Computed values

When gaseous Mo(iPrCp)2H (name: hydridobis(isopropylcyclopentadienyl)molybdenum) is calculated with G0W0@ωB97X-D3(BJ)//ωB97X-D3(BJ) (remark: not checked against measurements), the ionisation energy of occupied level 19, counted from the highest, degenerate levels grouped is 15.3 eV, the ionisation energy of occupied level 20, counted from the highest, degenerate levels grouped is 16.6 eV, the ionisation energy of occupied level 21, counted from the highest, degenerate levels grouped is 17.5 eV, the ionisation energy of occupied level 22, counted from the highest, degenerate levels grouped is 17.8 eV, the ionisation energy of occupied level 23, counted from the highest, degenerate levels grouped is 19.5 eV and the ionisation energy of occupied level 24, counted from the highest, degenerate levels grouped is 22.1 eV.
When Cl substituting for Si at the (101) twin boundary in C54 TiSi2 (1.24 solute atoms per nm², with a the shortest axis and c the longest) is calculated with PBEsol + Landauer transport (remark: the same calculation in r2SCAN missed its lab check on pure metals' clean boundaries; the solute hardly binds there; the solute's site lies off the boundary plane; may not be converged), the impurity-induced excess boundary resistance (resistance × area) is 0.156 fΩ m², the specific resistance is 1.13 fΩ m², the average reflection probability R is 42.0 % and the Landauer conductance per unit area is 0.3730 ×10¹⁵ S/m².
We ran PBE0-D3(BJ)/SMD//B3LYP-D4 on the aqueous cleavage of the Si-H bond of Si-H at a corner of a ten-atom cage cut from silicon and capped with H, as on a (111) face (a cluster model of silicon) by HF with H3O⁺ (3 further explicit waters, etchant at 1 mol/L, its parts already together, direct path with no adduct) (remark: this method missed its lab check; the change with temperature is unreliable) and found that its log10 of the pseudo-first-order Eyring rate constant per bond in s⁻¹ at 80 °C and 1 mol/L preassociated etchant is -8.8.
When the band of the antisymmetric Mo-O stretch of O bonded to La and Mo (2 modes per cell) at the reacting site after the step MoO2Cl2 → MoO2Cl* + Cl* on adsorbate-free hexagonal La2O3(0001) (A_cell = 1.2 nm²) is calculated with r2SCAN+rVV10 (remark: not checked against measurements; the product may have lower forms), the infrared band strength per cell for out-of-plane polarisation is 0.9 km/mol.
When HF-induced splitting of Si(OH)F2-GeH3 (SiGe model cluster) at its Si–Ge bond under aqueous conditions (explicit solvation by 3 further H2O, 1 mol dm⁻³ etchant, by an associative mechanism) is calculated with ωB97M-V/SMD//B3LYP-D4 (remark: this method missed its lab check; ωB97M-V's barriers for Ge and SiGe are far above those from measured etch rates), the largest free energy barrier at 25 °C measured from the reactants or any preceding minimum is 72.4 kJ/mol, the log10 of the per-bond transition state theory rate in s⁻¹ at 25 °C in 1 M etchant is 0.1 and the decimal logarithm of the second-order Eyring rate coefficient per bond in dm³ mol⁻¹ s⁻¹ at 25 °C and infinite dilution is 0.1.
We ran HSE06 hybrid DFT on Mn replacing Hf in HfSiO4 (I4_1/amd) (charge +1, spin 2, about Cs symmetry, nucleus: O with 1 Si at 1.64 Å, 1 Mn at 1.89 Å and 1 Hf at 2.19 Å, 1.89 Å from the atom with the most spin, mean of 2 alike) (remark: the ground state is unsure) and found that its isotropic ¹⁷O hyperfine constant A_iso is 1.40 MHz, its ¹⁷O anisotropic HFCC A_aniso (A∥ = A_iso + 2A_aniso) is 4.23 MHz, its net spin within the atom's Voronoi cell is -0.065 electrons, its integrated s spin density inside the atomic PAW sphere is -0.002 electrons and its p-projected spin magnetization within the atom's PAW sphere is -0.067 electrons.
We ran r2SCAN+rVV10 on the etch step (*N)3Si(NH2) + HF(g) + H2O(g) → (*N)2SiF(NH2) + *NH + H2O(g) (HF breaking the Si-N back bond, with H2O as the proton's relay) on amorphous Si3N4 with 4.3 NH2 and 4.3 NH per nm² (at the Si that starts bonded to N at 1.72, N at 1.75, N at 1.77 and N at 1.77 Å, whose 1.77 Å bond breaks, 1.16 nm² cell) (remark: this method missed its lab check on barriers; a higher saddle may lie on the way; a lower path may exist; its edge-sharing tetrahedra may be unusually reactive; one patch of a glass that a learned potential made; one site of one small amorphous model; the surface is metastable, as it has a lower form) and found that its transition-state energy relative to the separated reactants is 0.27 eV.
We ran HSE06-D3(BJ)//r2SCAN+rVV10 on the reaction CH3(g) + H* → CH4(g) (abstraction by a radical) at a surface Ge atom next to Si on H/Si(001)-(2×1) surface (lateral cell size 2.36 nm²) (remark: its k-points omit Γ, so the gap may be too wide) and found that its calculated HOMO–LUMO gap of the thin slab before reaction (including surface states) is 2.42 eV, its highest occupied level of the slab relative to the vacuum level before the reaction is -5.61 eV, its position of the initial slab's lowest empty electronic state relative to E_vac is -3.20 eV, its calculated transition-state bandgap of the thin slab with surface states included is 2.41 eV, its calculated E_LUMO − E_HOMO of the thin slab after the step (surface states counted, any volatile product removed) is 1.39 eV and its E_HOMO − E_vac of the slab after the reaction step with any gaseous product removed is -5.27 eV.
When the reaction ZrCpCl3(g) + 7 SiH3Cl(g) → ZrSi2(s) + CpH(g) + 5 SiCl2(g) + 10 H2(g) is calculated with RPBE//rev-vdW-DF2 (remark: this method missed its lab check, putting depositions too far uphill), the reaction energy (electronic) is 7.75 eV, the reaction free energy at 200 °C with each gas at 1 bar is 2.56 eV, the reaction free energy at 300 °C with each gas at 1 bar is 1.59 eV and the reaction free energy at 400 °C with each gas at 1 bar is 0.62 eV.
We ran transition-state theory on r2SCAN+rVV10 on the ligand transfer O* + SiF4 → O-SiF3* + F*, which hands F to a top Zn atom (originally bonded to 3 O) on bare (10-10) surface of wurtzite ZnO (A = 1.34 nm² per surface cell) (remark: not checked against measurements; a higher saddle may lie on the way; the saddle covers only a later part of the step) and found that its log10 of the rate constant (s⁻¹) from the adsorbed state at 150 °C is 7.5, its log10 of the rate constant (s⁻¹) from the adsorbed state at 250 °C is 8.6 and its log10 of the rate constant (s⁻¹) from the adsorbed state at 350 °C is 9.3.
We ran LAK on r2SCAN geometries on a Zn atom (bonded to 4 O at 1.87 to 2.11 Å) in non-crystalline Ga-Zn oxide of metal composition Ga:Zn = 1:5 (sample 5, generated by quenching, no defect introduced) (remark: such values missed their lab check; a learned potential made the glass) and found that its QCC C_Q for Zn-67 is 24.7 MHz.
When Zr on Hf's site next to a vacancy of O in HfO2 (Pca21) (charge +1, spin 1/2, on the O site with 3 Hf at a mean 2.10 Å, about C1 symmetry, nucleus: O with 4 Hf at 2.09 to 2.34 Å, 4.46 Å from the atom with the most spin) is calculated with PBEsol on HSE06 geometries (remark: the electron may be partly the host's own; the sign means little, as η is near 1), the ¹⁷O quadrupolar coupling constant C_Q is 0.92 MHz.
When Zn replacing Al neighboring a vacancy on the N sublattice in wurtzite AlN (P6_3mc) (charge -1, spin 1/2, about Cs symmetry, nucleus: N with 4 Al at 1.87 to 1.89 Å, 1.88 Å from the atom with the most spin) is calculated with PBEsol on HSE06 geometries, the a_iso(¹⁴N) is 20.5 MHz, the axial part b of the ¹⁴N hyperfine interaction (A∥ = a_iso + 2b) is 2.06 MHz, the C_Q(¹⁴N) is -0.18 MHz and the net spin within the atom's Voronoi cell is 0.047 electrons.
When the gas-phase abstraction In(CH3)3 + CF3 → In(CH2)(CH3)2 + CHF3 is calculated with PBE0-D3(BJ)//ωB97X-D3(BJ) (remark: the same calculation in ωB97M-V missed its lab check on activation energies), the enthalpic barrier at 298 K from infinitely separated reactants along the doublet reaction path is 21.6 kJ/mol.
We ran RPBE at r2SCAN's lattice on Mg replacing In neighboring Si replacing In in c-In2O3 (charge 0, C1 symmetry, local vibrational mode: the highest of 6 found about its light atoms, mainly a stretch of O-Si) (remark: its lab check passed, but had no case like this; the structure may be metastable in r2SCAN; further local modes may be missing) and found that its ν_harm is 751 cm-1.
We ran HSE06-D3(BJ)//r2SCAN+rVV10 on the reaction NiCl2(TMEDA)* + 2 H* (on O) → Ni vacancy holding 2 H + NiCl2(TMEDA)(g) (TMEDA = tetramethylethylenediamine) at a top Ni atom (originally bonded to 5 O) on clean (100) surface of NiO (A = 1.38 nm² per surface cell) (remark: not checked against measurements) and found that its energy required for desorption of the etch product is 2.22 eV.